DFT results

Ag1 In5 Mg6 [Cmmm] by r2SCAN → closest Mg–In contact distance 3.01 angstrom, closest Mg–Ag contact distance 3.05 angstrom, smallest indium–indium separation d_min 3.16 angstrom
Ga9 Mg1 Zr2 [P4/mmm] by r2SCAN → color coordinate L* 86, CIELAB a* (+ red, − green) 1, CIE 1976 b* coordinate -1, chroma C* 2
Br8 La1 Pb2 Tl1 [P2/m] by r²SCAN shifted to the HSE06 gap+SOC → absorption threshold for vertical transitions at α = 1 μm⁻¹ 3.24 eV, calculated optical absorption onset relative to E_g 0.36 eV, absorption threshold for vertical transitions at α = 10 μm⁻¹ 3.72 eV, coefficient of direct absorption for 589 nm light 0.00 per μm, ideal PCE at 0.5 μm absorber thickness (direct transitions only) 2.2 %
Cd1 Na4 Tl3 [P-4m2] by r2SCAN → Cd 4d PDOS at E_F (states/eV/Cd atom) 0.006, Tl 6s PDOS at E_F (states/eV/Tl atom) 0.023, Tl 6p PDOS at E_F (states/eV/Tl atom) 0.52
BaZrMoN4 [P21/m] by r2SCAN → single-crystal elastic constant C44 10.8 GPa, single-crystal elastic constant C55 27.6 GPa, single-crystal elastic constant C66 13.3 GPa, single-crystal elastic constant C15 -20.3 GPa, single-crystal elastic constant C25 -5.0 GPa, single-crystal elastic constant C35 -13.7 GPa
Ag1 F8 Sr1 Zn2 [I-4] by r2SCAN → m_e* in the ab plane 5.1 m_e
Ba2 In1 O6 Pt1 [Fm-3m] by r2SCAN → average volume per atom 14.0 A^3/atom
S3 Sc6 Se2 Si1 [C2/m] by HSE06 → calculated electronic band gap 0.00 eV
Sr2AgCl6 [P21/c] by r²SCAN+rVV10 → average Bader volume of Ag 16.1 Å3, average Bader volume of Sr 18.3 Å3, average Bader volume of Cl 29.1 Å3
In1 Ni1 Zr1 [P-62m] by r2SCAN → average Bader volume of Zr 15.1 Å3, average Bader volume of Ni 17.6 Å3, average Bader volume of In 20.3 Å3
Ag5 La4 Y1 [P4/mmm] by r2SCAN → interband ε_2 at 0.5 eV 39, interband ε_2 at 0.75 eV 33, interband ε_2 at 1 eV 25, interband ε_2 at 1.25 eV 19, interband ε_2 at 1.5 eV 14, interband ε_2 at 2 eV 9.9
CoOs(NH3)6(SCN)6 [P-1] by r²SCAN+rVV10 → single-crystal elastic constant C24 -1.5 GPa, single-crystal elastic constant C25 0.2 GPa, single-crystal elastic constant C26 -0.2 GPa, single-crystal elastic constant C34 0.9 GPa, single-crystal elastic constant C35 -1.3 GPa, single-crystal elastic constant C36 -0.1 GPa